Computed values

At the r2SCAN level, SrPd2Ga [P63/mmc] shows a density of states within about 0.4 eV of the Fermi level of 0.435 states/eV per atom.
According to r²SCAN+SOC, the Mg_i[0] defect in rhombohedral Bi4Pd5Mg4 [R3m, rhombohedral] (52-atom supercell) has a density of states within about 0.4 eV of the Fermi level of 0.333 states/eV per atom.
According to r2SCAN, the Sb_Mg[0] defect (site 1 of 3) in tetragonal Sn3Mg4Ba2Sb [P-4m2, tetragonal] (40-atom supercell) (remark: doubtful) has a density of states within about 0.4 eV of the Fermi level of 0.175 states/eV per atom.
At the LDA level, the V_Zr[0] defect in monoclinic NiTi2ZrSi4 [Pm, monoclinic] (32-atom supercell) shows a density of states within about 0.4 eV of the Fermi level of 0.587 states/eV per atom.
At the r2SCAN level, a neutral Mg vacancy in MgRuAs [P4/nmm] (24-atom cell) shows a density of states within about 0.4 eV of the Fermi level of 0.389 states/eV per atom.
At the PBEsol level, the B_P defect (8-fold site) in tetragonal ZrNiP2 [P4/nmm, tetragonal] (1 out of 16) shows a density of states within about 0.4 eV of the Fermi level of 0.588 states/eV per atom.
At the r²SCAN-L level, the Mg_Pd[0] defect (site 2 of 4) in tetragonal Pd9Zr2Mg [P4/mmm, tetragonal] (24-atom supercell) shows a density of states within about 0.4 eV of the Fermi level of 0.267 states/eV per atom.
At the HISS level, the B_i[0] defect in monoclinic In4Au3 [C2/m, monoclinic] (28-atom supercell) shows a density of states within about 0.4 eV of the Fermi level of 0.289 states/eV per atom.
At the vdW-DF2 level, tetragonal Ga5InFe2Sc8 [I4/mmm, tetragonal] shows a density of states within about 0.4 eV of the Fermi level of 0.540 states/eV per atom.
According to r2SCAN, the Ge_Ni defect in rhombohedral NiLaO3 [R-3c, rhombohedral] (1 out of 8) has a density of states within about 0.4 eV of the Fermi level of 0.248 states/eV per atom.
At the PBEsol level, K3Ta2FeO9 [P-3m1] shows a density of states within about 0.4 eV of the Fermi level of 0.228 states/eV per atom, a spin polarisation near the Fermi level of -51.71 % and a largest spin moment on one atom of 2.089 μB.
At the r²SCAN+SOC level, Ti6Ru5Ir [Immm] shows a density of states within about 0.4 eV of the Fermi level of 0.411 states/eV per atom.
According to r²SCAN+rVV10, MnPd4Pt [C2/m] (remark: not the ground state) has a density of states within about 0.4 eV of the Fermi level of 0.953 states/eV per atom, a spin polarisation near the Fermi level of 1.18 %, a largest spin moment on one atom of 4.284 μB and an energy of mixing from MnPt5 and MnPd5 in the C2/m structure of -17.93 meV/atom.
At the HSE06 level, the Ir_Si defect in tetragonal FeSi2 [P4/mmm, tetragonal] (1 out of 16) shows a density of states within about 0.4 eV of the Fermi level of 0.169 states/eV per atom.
According to HSE06, the Pt_Co defect in L12 Co3V (1 out of 24) has a density of states within about 0.4 eV of the Fermi level of 0.407 states/eV per atom.
According to HSE06, the C_i[0] defect in orthorhombic Zn6Cu5Pd [Cmmm, orthorhombic] (36-atom supercell) has a density of states within about 0.4 eV of the Fermi level of 0.221 states/eV per atom.
At the PBEsol level, rhombohedral Al4Ni2Mn [R-3m, rhombohedral] shows a density of states within about 0.4 eV of the Fermi level of 0.561 states/eV per atom, a spin polarisation near the Fermi level of -53.71 % and a largest spin moment on one atom of 1.852 μB.
According to MVS, Ti5InBi2 [I4/mcm] has a density of states within about 0.4 eV of the Fermi level of 0.898 states/eV per atom.
According to MVS, the V_Pt[0] defect in orthorhombic AlCuPt2 [Pmmm, orthorhombic] (32-atom supercell) has a density of states within about 0.4 eV of the Fermi level of 0.243 states/eV per atom.
At the r²SCAN+SOC level, Cu substituting for Pd in Ti6PdAu [Pm-3] (1 in 4) shows a density of states within about 0.4 eV of the Fermi level of 1.116 states/eV per atom.
According to OFR2, hexagonal Ir3Mo [P63/mmc, hexagonal] has a density of states within about 0.4 eV of the Fermi level of 0.639 states/eV per atom.
According to TM, cubic NbSi [P213, cubic] has a density of states within about 0.4 eV of the Fermi level of 0.492 states/eV per atom.
At the HSEsol level, the V_La[0] defect in cubic Fe2La [Fd-3m, cubic] (24-atom supercell) shows a density of states within about 0.4 eV of the Fermi level of 0.601 states/eV per atom, a spin polarisation near the Fermi level of -47.64 % and a largest spin moment on one atom of 2.895 μB.
According to HSE12s, tetragonal Rh4Pt [I4/m, tetragonal] has a density of states within about 0.4 eV of the Fermi level of 0.991 states/eV per atom.